Compound & System & Functional & Remark & Result \\
\hline
an isolated pair of neutral Se and Br atoms & lowest electronic state found, relative to the separate atoms & scalar-relativistic ωB97M-V & not checked against measurements & potential energy of interaction with the atoms 0.7 Å apart 598.4 eV; potential energy of interaction with the atoms 0.8 Å apart 354.1 eV; potential energy of interaction with the atoms 0.9 Å apart 222.1 eV; potential energy of interaction with the atoms 1 Å apart 144.5 eV; potential energy of interaction with the atoms 1.1 Å apart 95.39 eV; potential energy of interaction with the atoms 1.2 Å apart 62.67 eV \\
pair of neutral Mg and P atoms in vacuum & pair energy minus the sum of the isolated-atom energies, lowest state found & scalar-relativistic CCSD(T) & not checked against measurements & potential energy of interaction with the atoms 1.5 Å apart 9.138 eV; potential energy of interaction with the atoms 1.6 Å apart 6.025 eV; potential energy of interaction with the atoms 1.8 Å apart 2.195 eV \\
pair of neutral P and Ca atoms in vacuum & pair energy minus the sum of the isolated-atom energies, lowest state found & scalar-relativistic PBE0 & not checked against measurements & potential energy of interaction with the atoms 0.15 Å apart 10542.8 eV; potential energy of interaction with the atoms 0.2 Å apart 6045.2 eV; potential energy of interaction with the atoms 0.25 Å apart 3830.9 eV; potential energy of interaction with the atoms 0.3 Å apart 2640.9 eV; potential energy of interaction with the atoms 0.35 Å apart 1842.5 eV; potential energy of interaction with the atoms 0.4 Å apart 1300.6 eV \\
pair of neutral Br and Pt atoms in vacuum & pair energy minus the sum of the isolated-atom energies, lowest state found & scalar-relativistic LDA & not checked against measurements; lacks spin-orbit coupling, which matters here & potential energy of interaction with the atoms 1.8 Å apart -0.578 eV; potential energy of interaction with the atoms 2 Å apart -3.550 eV; potential energy of interaction with the atoms 2.2 Å apart -4.220 eV \\